DFT results

Task: estimate the r²SCAN result for nickel-site hafnium in Al1 Ni1 [Pm-3m].
Answer: Bader charge on Hf 0.89 e, Hf magnetic moment 0.0 Bohr magnetons, relaxation volume 16.3 Å3, minimum Hf-Al distance 2.68 Å and minimum Hf-Ni distance 2.79 Å

Task: estimate the HSE result for a silicon vacancy (V_Si) in the vicinity of the Si(001)-Si4O5N2 interface (Δz = 1.8 Å into Si from interface 2, site with coordination 4 (all Si)) (remark: one site in one model; one charge is only metastable; includes a wider rearrangement of the stack; not converged with the cell's size; this method missed its lab check; includes rebonding).
Answer: ε_vert(+2→+1) − E_V(Si) 0.28 eV, energy gained by relaxing the defect in charge state +1 from the geometry of charge state +2 0.41 eV and mass-weighted structural difference between the equilibrium geometries in charge states +2 and +1 16.1 amu^½ Å